Calculated properties

r²SCAN predicts that tetragonal Mn-Au-Ga compound Mn$_{2}$Au$_{6}$Ga (P4$_{2}$/mnm) has an average Bader charge of Mn of 1.05 e, an average Bader charge of Au of -0.47 e and an average Bader charge of Ga of 0.70 e.
r²SCAN predicts that rhombohedral YAg$_{3}$S$_{3}$ (yttrium silver sulfide) (R$\bar{3}$) has an elastic stiffness C11 of 115 GPa, an elastic stiffness C12 of 66.9 GPa, an elastic stiffness C13 of 55.2 GPa, an elastic stiffness C33 of 79.9 GPa, an elastic stiffness C44 of 2.8 GPa and an elastic stiffness C14 of -2.0 GPa.
r²SCAN gives monoclinic Y$_{4}$GePSe$_{2}$ (P2/m) a ρλ along the worst axis of 28.7 ×10⁻¹⁶ Ω m².
r2SCAN+rVV10 gives half-Heusler BiPdGd a K/G of 2.10, a longitudinal wave speed c$_{L}$ of 3.72 km s⁻¹, a transverse wave speed c$_{T}$ of 2.01 km s⁻¹, an average speed of sound of 2.24 km s⁻¹, a T$_{Debye}$ of 228 K and an amorphous limit of the lattice thermal conductivity of 0.50 W/mK.
r²SCAN predicts that cubic La$_{3}$InB (lanthanum indium boride) (Pm$\bar{3}$m) has an unscreened plasma energy of the conduction electrons of 3.33 eV, a lowest bulk plasmon energy of 10.56 eV, a plasmonic figure of merit −ε′/ε″ at 633 nm of 0.08, a solar absorptance at zero transmittance of 44 %, a luminous transmittance T$_{lum}$ for a 10 nm thin film of 29 % and an average interband dielectric loss factor ε″ over the 800–2500 nm band of 29.
r²SCAN gives hexagonal Ti$_{5}$Sn$_{3}$As (titanium tin arsenide) (P6$_{3}$/mcm) a 4s orbital population per As atom (occupied states) of 1.6, a centroid of the occupied As 4s PDOS (E$_{F}$ = 0) of -12.21 eV, a 4p orbital population per As atom (occupied states) of 3.7 and a centroid of the occupied As 4p PDOS (E$_{F}$ = 0) of -4.41 eV.
r²SCAN gives triclinic Sr-In-Al compound Sr$_{4}$InAl (P$\bar{1}$) an abs(C$_{Q}$) for Al of 5.14 MHz and a frequency of the uppermost Al NQR line of 1.42 MHz.
r²SCAN predicts that triclinic Mg-In-Ga compound Mg$_{8}$InGa$_{2}$ (P$\bar{1}$) has an average volume per atom of 21.0 Å³/atom.
r²SCAN predicts that tetragonal La-Ni-Ga-Al compound La$_{2}$Ni$_{3}$Ga$_{4}$Al (P$\bar{4}$m2) has an imaginary part of the interband dielectric function at 3 eV of 13 and an imaginary part of the interband dielectric function at 5 eV of 8.5.
r²SCAN gives monoclinic La-Au-Al compound La$_{3}$Au$_{4}$Al$_{2}$ (C2/m) an imaginary part of the interband dielectric function at 3 eV of 7.6 and an imaginary part of the interband dielectric function at 5 eV of 8.3.
r²SCAN predicts that monoclinic La$_{2}$AgC$_{2}$ (lanthanum silver carbide) (C2/c) has a formation energy of -0.30 eV atom⁻¹.
r2SCAN+rVV10 shifted to the HSE06 gap predicts that monoclinic K$_{2}$Sc$_{2}$ZrSe$_{6}$ (potassium scandium zirconium selenide) (C2/m) has a refractive index along c* at a wavelength of 589 nm of 2.48, a refractive index along the a axis at 589 nm of 3.01 and a refractive index at 589 nm for light polarized along b of 3.01.
r2SCAN+U+rVV10 gives Na6Mn3Cl14 (P3) a magnetic polarization J of 0.27 T.
HSE predicts that monoclinic NaV2AsO8 (C2/m) has a theoretical band-gap energy of 3.99 eV.
r²SCAN predicts that Mg3Rh2Si (Fd-3m) has a formation energy of -0.61 eV atom⁻¹.
r2SCAN+rVV10 predicts that monoclinic Cs$_{2}$PuS$_{3}$ (cesium plutonium sulfide) (P2$_{1}$/m) has a theoretical band-gap energy of 0.65 eV.